Simulation summary

SrSc2S4 (space group I422) by PBEsol (remark: without LO-TO splitting) -> maximum zone-center phonon frequency (no LO-TO splitting) 394 cm⁻¹
Ca2Sc2O5 (space group P4/mmm) by SevenNet-0 (machine-learned potential) (remark: without LO-TO splitting) -> maximum zone-center phonon frequency (no LO-TO splitting) 736 cm⁻¹
Zr3C2 (space group P4/mbm) by HSE06 (remark: without LO-TO splitting) -> maximum zone-center phonon frequency (no LO-TO splitting) 550 cm⁻¹
ordered Ga0.5In0.5CrO4 (space group P-3m1) by SevenNet-l3i5 (machine-learned potential) (remark: without LO-TO splitting) -> maximum zone-center phonon frequency (no LO-TO splitting) 989 cm⁻¹
Ba3Pb2Si2 (space group Immm) by PET-OMat-S (machine-learned potential) (remark: without LO-TO splitting) -> maximum zone-center phonon frequency (no LO-TO splitting) 348 cm⁻¹
UFe3B2 (space group P6/mmm) by r2SCAN (remark: without LO-TO splitting) -> maximum zone-center phonon frequency (no LO-TO splitting) 689 cm⁻¹
K5AgAs2 (space group R-3m) by r2SCAN (remark: without LO-TO splitting) -> maximum zone-center phonon frequency (no LO-TO splitting) 208 cm⁻¹
In2GaPBi2 (space group I-4m2) by MACE-MPA-0 (machine-learned potential) (remark: without LO-TO splitting) -> maximum zone-center phonon frequency (no LO-TO splitting) 258 cm⁻¹
C2H2N2S (space group Pnma), at 8 gigapascals by r²SCAN+D3(BJ) (remark: without LO-TO splitting) -> maximum zone-center phonon frequency (no LO-TO splitting) 3577 cm⁻¹
Zr3GeN (space group Cmcm) by PET-OMAD-S (machine-learned potential) (remark: without LO-TO splitting) -> maximum zone-center phonon frequency (no LO-TO splitting) 526 cm⁻¹
octafluoronaphthalene (C10F8), at 1 gigapascals by HSE06+D3(BJ) (remark: without LO-TO splitting) -> maximum zone-center phonon frequency (no LO-TO splitting) 1732 cm⁻¹
MgLuCu2 (space group Fm-3m) by PET-OMat-S (machine-learned potential) (remark: without LO-TO splitting) -> maximum zone-center phonon frequency (no LO-TO splitting) 232 cm⁻¹
ZnMn2SnO6 (space group R3), ferromagnetically ordered by PBEsol (remark: without LO-TO splitting) -> maximum zone-center phonon frequency (no LO-TO splitting) 575 cm⁻¹
La2Pt4InSi3 (space group P-4m2) by PET-MAD-S 1.6 (machine-learned potential) (remark: without LO-TO splitting) -> maximum zone-center phonon frequency (no LO-TO splitting) 328 cm⁻¹
GeSi3C3 (space group R3m) by SevenNet-0 (machine-learned potential) (remark: without LO-TO splitting) -> maximum zone-center phonon frequency (no LO-TO splitting) 1039 cm⁻¹
IrCo2AgAl4 (space group R-3m) by MACE-MPA-0 (machine-learned potential) (remark: without LO-TO splitting) -> maximum zone-center phonon frequency (no LO-TO splitting) 316 cm⁻¹
Mg2Hg2Zn3CuS8 (space group Pm) by PET-OMAD-S (machine-learned potential) (remark: without LO-TO splitting) -> maximum zone-center phonon frequency (no LO-TO splitting) 371 cm⁻¹
SnSSe (space group P63mc) by r²SCAN+D3(BJ) (remark: without LO-TO splitting) -> maximum zone-center phonon frequency (no LO-TO splitting) 331 cm⁻¹
C3H20Cl2N2O5Pt (space group P-1), at 1 gigapascals by rVV10 (remark: without LO-TO splitting) -> maximum zone-center phonon frequency (no LO-TO splitting) 3605 cm⁻¹
Na3Ag3Bi2 (space group R-3m) by MACE-MPA-0 (machine-learned potential) (remark: without LO-TO splitting) -> maximum zone-center phonon frequency (no LO-TO splitting) 173 cm⁻¹
SrPtSn2Ge (space group I4mm) by HSE06 (remark: without LO-TO splitting) -> maximum zone-center phonon frequency (no LO-TO splitting) 225 cm⁻¹
SrMg3SiN4 (space group Cm) by PET-OMat-S (machine-learned potential) (remark: without LO-TO splitting) -> maximum zone-center phonon frequency (no LO-TO splitting) 840 cm⁻¹
ordered Pb3Ge2Se2Te0.5S2.5 (space group Pm) by PET-MAD-S 1.6 (machine-learned potential) (remark: without LO-TO splitting) -> maximum zone-center phonon frequency (no LO-TO splitting) 258 cm⁻¹
NaAlS2 (space group R-3m) by PBEsol+U (remark: without LO-TO splitting) -> maximum zone-center phonon frequency (no LO-TO splitting) 437 cm⁻¹
TiRu2Ni (space group P4/mmm) by PBEsol (remark: without LO-TO splitting) -> maximum zone-center phonon frequency (no LO-TO splitting) 263 cm⁻¹
CrPt12Sn3 (space group P4/mmm) by SevenNet-l3i5 (machine-learned potential) (remark: without LO-TO splitting) -> maximum zone-center phonon frequency (no LO-TO splitting) 227 cm⁻¹
Cu3AgIn5 (space group I-4m2) by PET-OMat-S (machine-learned potential) (remark: without LO-TO splitting) -> maximum zone-center phonon frequency (no LO-TO splitting) 173 cm⁻¹
HfTiAg (space group P4/mmm) by MACE-MPA-0 (machine-learned potential) (remark: without LO-TO splitting) -> maximum zone-center phonon frequency (no LO-TO splitting) 239 cm⁻¹
CrIr2Zn (space group P4/mmm) by PBEsol (remark: without LO-TO splitting) -> maximum zone-center phonon frequency (no LO-TO splitting) 298 cm⁻¹
PtCuO2 (space group P2/m) by SevenNet-l3i5 (machine-learned potential) (remark: without LO-TO splitting) -> maximum zone-center phonon frequency (no LO-TO splitting) 617 cm⁻¹
TlPtPO6 (space group P312) by MACE-MPA-0 (machine-learned potential) (remark: without LO-TO splitting) -> maximum zone-center phonon frequency (no LO-TO splitting) 647 cm⁻¹
PtNi3Cu3Al (space group R3m) by EAM (force field) (remark: without LO-TO splitting) -> maximum zone-center phonon frequency (no LO-TO splitting) 313 cm⁻¹